bare Ni(111), ordered monolayer of the phosphonic acid C7H9O3P (R-PO(OH)2 → RPO3H* + ½ H2, R = benzyl), 3.21 molecules per nm², 1 per cell / optB88-vdW on rev-vdW-DF2 geometries (remark: not checked against measurements; uncertain by about 0.2 μB) / change in the ferromagnetic slab's spin moment on coating 0.2 μB per molecule
the gas-phase protolysis TiBr3Cl + HCl → TiBr2Cl2 + HBr / transition-state theory with Eckart tunneling on r2SCAN-D4//ωB97X-D3(BJ) (remark: the same calculation in ωB97M-V missed its lab check on rates) / log10 of the rate constant in cm³ molecule⁻¹ s⁻¹ (100 °C, high-pressure limit) -18.7 / log10 of the rate constant in cm³ molecule⁻¹ s⁻¹ (200 °C, high-pressure limit) -17.4 / log10 of the rate constant in cm³ molecule⁻¹ s⁻¹ (300 °C, high-pressure limit) -16.4 / log10 of the rate constant in cm³ molecule⁻¹ s⁻¹ (400 °C, high-pressure limit) -15.8
hydroxylated wurtzite ZnO(0001) (5.6 bridging OH/nm²), surface Zn atom (bonded to 3 O, and to O of the adsorbate; 1.2 Å below the adsorbate-free surface's top heavy atom) beside the adsorbed product of the step O-Sn(NMe2)3* + H2O → O-Sn(NMe2)2(OH)* + HNMe2 (earlier: Sn(NMe2)4 binds at O-H and loses NMe2 as HNMe2), surface coverage 0.92 nm⁻² / r2SCAN+rVV10 (remark: the slab has an unscreened polarization field; the product may have lower forms) / shortest bond length Zn-O 1.97 Å / longest bond length Zn-O 2.01 Å / bond length Zn-O (to the adsorbate) 2.02 Å
polar orthorhombic (Pca21) HfO2 with Mg on 3.12% of the cation sites and Ta on 6.25% of the cation sites, stress-free, one quasi-random Hf29Ta2MgO64 cell, uniform polarization reversal through the tetragonal structure / HSE06 on r2SCAN+rVV10 geometries (remark: not checked against measurements) / switching barrier 71.0 meV per formula unit
interstitial H near the Al<sub>2</sub>O<sub>3</sub>/Al<sub>0.25</sub>Ga<sub>0.75</sub>N(0001) interface, z = 0.9 Å into the Al<sub>0.25</sub>Ga<sub>0.75</sub>N from interface 2, Al<sub>0.25</sub>Ga<sub>0.75</sub>N N face (000-1) against Al<sub>2</sub>O<sub>3</sub>, coordination 1 N (q = +1) and 2 Al (q = -1) / HSE06 hybrid DFT (remark: one site in one model; the H stays a proton, with its electrons on the stack's own atoms; its depth differs with its charge; this method missed its lab check) / effective correlation energy U (charge 0) -2.79 eV
hexagonal HfB<sub>2</sub> (space group P6/mmm, no. 191), diffusion of interstitial F / r2SCAN+rVV10 on rescaled r2SCAN geometries (remark: not checked against measurements) / migration barrier for diffusion within the (001) plane (without zero-point energy) 1.45 eV / migration barrier for diffusion within the (001) plane (with zero-point energy from r2SCAN) 1.42 eV
amorphous In-Ga-Zn oxide (In:Ga:Zn = 2:1:3), O atom (bonded to 2 In and 1 Ga; to 2 In, 1 Ga and 1 Zn without the defect; 1.72 Å from the defect) at interstitial H (charge +1; as a hydroxyl; nearest metals In at 2.6 Å, Ga at 2.6 Å, In at 2.7 Å, In at 3.1 Å and In at 3.2 Å) / HSE06 on r2SCAN geometries (remark: such values missed their lab check; a learned potential made the glass; includes a lasting rearrangement of the glass; the sign means little, as η is near 1) / quadrupole coupling C_Q of ¹⁷O -3.83 MHz
the aqueous cleavage of the Ge-O bond of GeH(SiH3)2-OH (a cluster model of SiGe) by water, 3 further explicit waters, in pure water, associative path / ωB97M-V/SMD//B3LYP-D4 (remark: this method missed its lab check; the change with temperature is unreliable) / Gibbs energy barrier at 80 °C (largest rise from the reactants or any minimum reached first) 112.1 kJ/mol / log10 of the Eyring rate per bond in s⁻¹ (80 °C, in pure water) -3.7 / Gibbs energy barrier at 160 °C (largest rise from the reactants or any minimum reached first) 124.9 kJ/mol / log10 of the Eyring rate per bond in s⁻¹ (160 °C, in pure water) -2.1
gaseous Ti(OH), name: hydroxotitanium / binary-encounter-Bethe (BEB) theory on G0W0 levels//ωB97X-D3(BJ) (remark: not checked against measurements; a ground state's spin is unsure) / total electron-impact ionization cross section at 8 eV 0.478 Å² / total electron-impact ionization cross section at 10 eV 1.23 Å² / total electron-impact ionization cross section at 12 eV 1.95 Å² / total electron-impact ionization cross section at 15 eV 3.05 Å² / total electron-impact ionization cross section at 20 eV 4.48 Å² / total electron-impact ionization cross section at 30 eV 6.06 Å²
Rh(100): Rh(CH<sub>3</sub>C(O)CHC(CH<sub>2</sub>)O)(CO)<sub>2</sub>* -> Rh(CO)<sub>2</sub>* + CH<sub>3</sub>C(O)CHC(CH<sub>2</sub>)O* / harmonic transition-state theory on optB88-vdW//rev-vdW-DF2 (remark: the same calculation in rev-vdW-DF2 missed its lab check on barriers) / log10 of the forward rate constant in s⁻¹ (200 °C) 8.9 / log10 of the forward rate constant in s⁻¹ (300 °C) 9.7 / log10 of the forward rate constant in s⁻¹ (400 °C) 10.2 / log10 of the backward rate constant in s⁻¹ (300 °C, per site at unit coverages) 8.6
clean Al(111) surface, band of the antisymmetric Al-O stretch of O bonded to three Al (mixed with the Al-O stretch of O bonded to Al and Mo; the higher in wavenumber of 2 such; one mode per cell) at the reacting site after the step MoO2Cl2 → MoOCl2* + O*, 1.1 nm² surface cell / rev-vdW-DF2 (remark: such values missed their lab check in r2SCAN+rVV10; the product may have lower forms) / harmonic wavenumber 594 cm-1
Al<sub>3</sub>O<sub>3</sub>N (amorphous), reaction Al-O + NH3 → Al-NH2 + H-O of one molecule with one Al-O bond, at one Al–O bond (1.98 Å) chosen for its low-lying transition state, where the attacked Al has 4 O and 1 N neighbors and the leaving O has 3 Al, at 89° and 138° to the bond / r2SCAN+rVV10 (remark: not checked against measurements; a learned potential made the glass; other bonds change too; the search is unsure in glasses with a metal) / energy of the molecule beside the bond before it reacts (relative to the free gas and the empty glass) 0.40 eV
(111) surface of TiN with every site of the next N layer taken by NH, band of the bend of NH bonded to three Ti (9 modes per cell) at the reacting site after the step N-H* + MoO2Cl2 → N-MoO2Cl* + HCl, 0.9 nm² surface cell / r2SCAN+rVV10 (remark: not checked against measurements; an idealized termination; the product may have lower forms) / infrared intensity (per cell, field normal to the surface) 14 km/mol
SiO<sub>2</sub> on Si(001) with in-plane ε<sub>xx</sub> = ε<sub>yy</sub> = +1.5% (tensile), O atom (bonded to 2 Si at 1.63 Å with an angle of 151°; 6.0 Å from the defect's centre; 5.0 Å into the amorphous SiO2 from the other interface) at interstitial H (charge +1; 4.7 Å into the amorphous SiO2 from the interface) in a stack / HSE06 ΔSCF (remark: atoms' shifts narrowly missed their lab check; one small model of the interface) / core-level O 1s binding-energy shift (relative to the same atom without the defect) 0.46 eV
the reaction Cu(hfac)(cod)* → Cu(cyclo[CCH2CH2CHCHCH2CH2CH])(hfac)* + H* on Al-terminated θ-CuAl2(001) precovered with 1.6 CH3CH(CH2)CH3 per nm², 1.83 nm² cell, cod: 1,5-cyclooctadiene, hfac: hexafluoroacetylacetonate / rev-vdW-DF2 (remark: the layer has a lower arrangement that the search missed; the barrier may be too high, as the path starts above the reactants' lowest state; the barrier may be too low, as DFT didn't follow the whole path) / C-H distance in the transition state (breaking bond) 1.41 Å / magnitude of the transition state's imaginary frequency (rigid slab) 758 cm-1 / net Bader charge on the adsorbate in the transition state -2.95 e / zero-point correction to the forward barrier -0.18 eV
gaseous RhCp(CO)(PMe3), name: carbonyl(cyclopentadienyl)(trimethylphosphine)rhodium / binary-encounter-Bethe (BEB) theory on G0W0 levels//ωB97X-D3(BJ) (remark: not checked against measurements) / total electron-impact ionization cross section at 50 eV 35.1 Å² / total electron-impact ionization cross section at 70 eV 36.7 Å² / total electron-impact ionization cross section at 100 eV 35.6 Å² / total electron-impact ionization cross section at 200 eV 28.1 Å² / total electron-impact ionization cross section at 500 eV 16.5 Å² / total electron-impact ionization cross section at 1000 eV 10.0 Å²